Computed values

Within r²SCAN+U, KBaUBr₆ (P3̄1c) is found to have an electron effective mass of 13.00 m_0.
Ba₂ScIrO₆ (Fm3̄m) was studied in HSE06, where its calculated band gap Eg equals 0.64 eV.